1. Pd2In [Pnma], (210) face, top layer PdIn, then Pd: r²SCAN surface energy 1.20 J/m²
2. MnIn4SnS8 [R3m], (02-21) face, top layer 2 S (out of 3 S), then S: r²SCAN work function 5.13 eV
3. CsLiSO4 [Pnma], Zn_{Li} center: r2SCAN with HSE06 band edges (remark: The perfect crystal gains by a distortion that a defect or a carrier set off in another calculation, so it is probably unstable at 0 K, and these numbers are for the undistorted form) transition level above valence band (+1/-1) 4.97 eV, transition level below conduction band (+1/-1) 2.16 eV
4. Cu2CdGeTe2S2 [C2], Li_{Cd} center, growth conditions giving the lowest defect formation energy: r2SCAN with HSE06 band edges formation energy with Fermi level in mid gap 0.20 eV
5. HgRh2Se4 [Fd-3m], Rh on Hg's site: r2SCAN with HSE06 band edges unpaired electrons (charge +2) 1
6. Mg3Nb2O8 [Cmce], neutral V_{Nb} center, under niobium-rich conditions: r²SCAN unrelaxed formation energy 17.89 eV, change of net moment 1 μB
7. kesterite Ag2ZnGeS4 [I-4], interstitial H: r2SCAN with HSE06 band edges transition level above valence band (+1/-1) 1.65 eV, transition level below conduction band (+1/-1) 0.51 eV
8. SrHfSi3O9 [P-6c2], Nb_{Hf} center: DD-RSH-CAM transition level above valence band (+1/0) 5.12 eV, transition level below conduction band (+1/0) 3.82 eV, transition level above valence band (0/-1) 6.61 eV, transition level below conduction band (0/-1) 2.33 eV
9. ordered Ga0.5Al0.5Sb [R3m], (11-20) face, top layer GaAlSb2, then GaAlSb2, from the bulk band edges: r2SCAN+rVV10 electron affinity 4.16 eV
10. Ca2GaRuO6 [P21/c], (10-1) face, top layer 2 O, then O: r²SCAN moment within spheres of topmost atoms (Ru) 1.33 μB
11. C10H8N14Zn [P-1], (1-10) face, top layer N, then a half layer of H, N (out of CN), CH (out of ZnC2H2N3), N, 2 C (out of C2N), N, N (out of C2N), C, H, ZnCHN3 (out of ZnC2H2N3), H, N, C (out of CN), a half layer of H, HN4, C, C and CH, from the bulk band edges: r2SCAN+rVV10 ionization energy 5.53 eV
12. MgGeSb2 [I-42d], (110) face, top layer Sb, then MgGe: r2SCAN+rVV10 outer atoms move out from slab middle (Sb) 0.41 Å
13. InAsS4 [I-4], S vacancy: HSE06 transition level above valence band (-1/-2) 2.61 eV, transition level below conduction band (-1/-2) 0.33 eV
14. ordered W0.5Mo0.5Se2 [P-6m2], neutral V_{W} center, under tungsten-rich conditions: r2SCAN+rVV10 unrelaxed formation energy 5.59 eV, change of net moment 0.0 μB
15. TbWC2 [Pnma], (101) surface, ending in Tb over C and Tb: r²SCAN surface energy 1.89 J/m²
16. NaCuZr2F11 [P-1], (010) surface, ending in F over NaF and F and, on the other side, ending in F over F: r²SCAN mean surface energy 0.43 J/m², mean tensile surface stress averaged over directions 0.1 N/m
17. BaAg2Te2 [Pnma], (210) face, top layer 2 Ag, then Ba, from the bulk band edges: r2SCAN+rVV10 ionization energy 4.20 eV
18. Al0.25Tb0.75B2 [P6/mmm], disordered solid solution: r²SCAN mean nearest neighbour distances (Al–B) 2.78 Å, mean nearest neighbour distances (Tb–B) 2.71 Å
19. α-quartz GeO2 [P3121], Hf_{Ge}-H_{i} complex: HSE06 (remark: the host may rearrange around Hf_Ge–H_i(-1); shallow levels aren't counted) lowest stable charge -1 e
20. DyMn2O5 [Pbam], (100) face, top layer O, then O and Dy, from the bulk band edges: HSE06 (remark: 4f levels left out) ionization energy 6.50 eV
21. KNb3O8 [Cmcm], Nb_{i} center: HSE06 transition level above valence band (+5/+4) 3.14 eV, transition level below conduction band (+5/+4) 0.98 eV, transition level above valence band (+4/+3) 3.14 eV, transition level below conduction band (+4/+3) 0.98 eV
22. Zn3BeSe4 [P-43m], Se_{Zn} center: r2SCAN with HSE06 band edges (remark: further charges may be stable) emission width at 300 K (hole capture at charge -2) 0.44 eV
23. cubic SnTe, dilute Co dopant: r2SCAN+rVV10 (remark: it replaces Sn) heat of solution at saturation 1.23 eV, change of volume -18.8 Å³ per solute atom, solute moment 2.2 μB
24. cubic Laves phase GdIr2, (100) face, top layer Gd, then 2 Ir and, on the other side, top layer 2 Ir, then Gd: r²SCAN mean surface energy 2.16 J/m², mean tensile surface stress averaged over directions 2.4 N/m
25. 4H-SiC [P63mc], S on C's site next to vanadium (V, which isn't a vacancy) on Si's site: HSE06 (remark: shallow levels aren't counted) highest stable charge 3 e, lowest stable charge 0 e
26. cubic Sc2O3 [Ia-3], Si on O's site, in the growth that favours it most: r2SCAN with HSE06 band edges (remark: further charges may be stable) formation energy with Fermi level at valence band top (charge -2) 14.40 eV
27. KScMo2O8 [P-3m1], (10-10) face, top layer O (out of MoO2), then MoO (out of MoO2) and 2 O, from the bulk band edges: r²SCAN ionization energy 9.44 eV
28. Ti3Ni4Zn [R-3m], (0001) surface, ending in half a plane of Zn over Ni: r²SCAN surface energy 1.83 J/m²
29. CsLiCdP2O7 [Pmc21], (210) face, top layer a half layer of O, then a half layer of Cs2Li4O4, a half layer of O and O, from the bulk band edges: r²SCAN electron affinity 2.44 eV
30. MgSnP2 [I-42d], Al on Mg's site, in the growth that favours it most: r2SCAN with HSE06 band edges formation energy with Fermi level at valence band top (charge +1) -0.79 eV, formation energy with Fermi level at valence band top (charge 0) 1.27 eV
31. bixbyite In2O3, Zr_{In}-V_{O} complex: PBE0 binding energy (positive if they attract) (Zr_In(+1) + v_O(+2) → Zr_In–v_O(+3)) -1.00 eV, binding energy (positive if they attract) (Zr_In(+1) + v_O(+1) → Zr_In–v_O(+2)) -0.80 eV
32. Nb5Se4 [I4/m], (100) surface, ending in Se over Nb: r²SCAN work function 4.03 eV